Calculations on Al2CTe [R3m, No. 160] with PET-OMat-S (machine-learned potential) yield a volume of 19.4 Å³/atom. With DFT (PBE), we obtain for La2Ba2CuO6 [I4/mmm, No. 139] a calculated band gap of 0.00 eV. Calculations on TiSiO4 [P-3m1] (at 6 GPa) with r2SCAN meta-GGA yield a hole mass (harmonic mean over directions) of 1.125 m_e. With PET-MAD-S 1.6+D3(BJ) (machine-learned potential), we obtain for Ba2HfZrO6 [P4/mmm] (+0.75% uniaxial strain along [001]) an energy relative to the unstrained cell of 0.754 meV/atom and a uniaxial stress, positive in tension of 2.193 GPa. With HSE06 hybrid DFT, we obtain for Co2HfWO8 [Amm2, No. 38] (remark: not the ground state) a net moment of 0.67 μB/atom. Calculations on TiMo3N4 [P-6m2, No. 187] (ε_[11-20] = +1.6%, uniaxial) with MACE-MPA-0 (machine-learned potential) yield a volume of 10.0 Å³/atom. With HSE06 hybrid DFT, we obtain for cubic PbVO3 (remark: doubtful) a largest spin moment on one atom of 1.135 μB. Calculations on BiCu [P63/mmc] with DFT (PBEsol) yield a lowest optical phonon at the zone centre (negative if imaginary) of 71.69 cm⁻¹. Calculations on GaAlNP [R3m, No. 160] (under 5 GPa pressure) with PET-OMat-S (machine-learned potential) yield a volume of 14.8 Å³/atom. Calculations on Hf4Co7Ge6 [Im-3m, No. 229] with DFT (PBE) yield a volume of 14.2 Å³/atom. Calculations on CdSnO2 [P4/nmm] with rev-vdW-DF2 yield a hole mass (harmonic mean over directions) of 0.783 m_e. Calculations on Mg5ZnO6 [C2/m, No. 12] with DFT (PBE) yield a hole mass (harmonic mean over directions) of 1.711 m_e. Calculations on a sheet of NbS2 with DFT (PBEsol) yield a work function of 5.30 eV. Calculations on GeSi2O6 [C222, No. 21] (under uniaxial strain of +1.6% in the [001] direction, other dimensions fixed) with DFT (PBEsol) (remark: doubtful) yield a shortest distance from Ge to its first shell of neighbours of 1.754 Å and a longest distance from Ge to its first shell of neighbours of 1.754 Å. Calculations on W2MoSi6 [C2/m, No. 12] (biaxial ε_∥ = +0.5%, (010) plane) with MACE-MPA-0 (machine-learned potential) yield a volume of 13.6 Å³/atom. With DFT (PBEsol), we obtain for Mo5B2Si T2 phase an energy of formation of -0.46 eV/atom. With DFT (PBEsol), we obtain for GeBi2S2Te2 [Imm2, No. 44] a volume of 28.9 Å³/atom. Calculations on W3TiS2Se6 [Pm, No. 6] with PBE+D3(BJ) yield a volume of 19.5 Å³/atom. Calculations on Fe2BiAsO6 [R3] (spins ferromagnetic) with PBE+U yield a largest spin moment on one atom of 4.230 μB. Calculations on TaVSi4 [C222] with r2SCAN meta-GGA yield an energy of formation of -0.44 eV/atom. Calculations on Ti2BiAlO6 [P4/mmm, No. 123] (under 7.5 GPa pressure) with BLYP yield a density of states within about 0.2 eV of the Fermi level of 0.094 states/eV per atom. Calculations on B2NP [Cm, No. 8] (ε_[001] = -1.2%, uniaxial) with r2SCAN+rVV10 yield a volume of 9.6 Å³/atom. Calculations on TaNbCN [P3m1, No. 156] (biaxial ε_∥ = -2.4%, (0001) plane) with DFT (PBE) yield a density of states within about 0.2 eV of the Fermi level of 0.340 states/eV per atom and a mean Fermi velocity of 4.791 10⁵ m/s. Calculations on PbGe7 [P3m1, No. 156] (ε_[1-100] = +2.4%, uniaxial) with DFT (PBE) (remark: doubtful) yield an energy relative to the unstrained cell of 3.816 meV/atom. Calculations on HfTi2SiO8 [C2/m, No. 12] with r2SCAN meta-GGA yield a hole mass (harmonic mean over directions) of 2.296 m_e. Calculations on ordered W0.5Mo0.5Se2 [P-6m2, No. 187] with rev-vdW-DF2 yield a density of 7.980 g/cm³, a mean distance to the nearest neighbour of 2.535 Å, a lattice constant a of 3.301 Å, a lattice constant c of 13.14 Å and a mean distance from the Se site to its 3 nearest neighbours of 2.535 Å. Calculations on ordered Li3OCl0.5Br0.5 [P4/mmm, No. 123] (under uniaxial strain of +3.6% in the [001] direction, other dimensions fixed) with MACE-MPA-0 (machine-learned potential) yield an energy relative to the unstrained cell of 4.316 meV/atom and a uniaxial stress, positive in tension of 2.893 GPa. With r2SCAN meta-GGA, we obtain for Na3TaS4 [P-43m, No. 215] a volume of 40.9 Å³/atom. Calculations on Sr2SnTiO6 [Pmm2, No. 25] with DFT (PBEsol) yield a volume of 12.7 Å³/atom. With LDA+SOC, we obtain for theta-Ni2Si [P6_3/mmc, No. 194] (under 10 GPa pressure) a density of states within about 0.2 eV of the Fermi level of 0.544 states/eV per atom. With DFT (PBEsol), we obtain for ScSnSe2I [I-4m2, No. 119] (ε_[001] = +3%, uniaxial) a calculated smallest direct gap of 0.681 eV. With DFT (PBE), we obtain for Ta2NbBiO10 [Pm] an energy of formation of -2.21 eV/atom.